Calculated properties

triclinic KTl<sub>2</sub>TaBr<sub>8</sub> [P-1]
functional: r2SCAN+rVV10
computed band gap energy E<sub>g</sub> of the free-standing monolayer: 1.42 eV
computed monolayer direct band gap: 1.49 eV
computed single-layer band gap including spin-orbit interaction: 1.34 eV

h-BN [P63/mmc], N on B's site next to a vacancy of B
functional: r²SCAN
remark: the host may rearrange around N_B–v_B(-3); N_B–v_B(-3) may not be converged; v_B(-3) may not be converged; v_B can rearrange into a lower defect
binding energy (N<sub>B</sub>[0] + Va<sub>B</sub>[-3] ⇌ (N<sub>B</sub>–Va<sub>B</sub>)[-3], isolated defects minus complex): 1.24 eV

orthorhombic MnSiN<sub>2</sub> [Pna2<sub>1</sub>], (010) slab, top layer N, then MnSi
functional: r²SCAN
magnetic moment within the atomic spheres of the uppermost Mn atoms: 3.81 μ_B

Rh2MnAl [Fm-3m], (111) surface, ending in half a plane of Mn over Rh
functional: r²SCAN
outward displacement of the outermost Mn atoms relative to the slab centre: -0.05 Å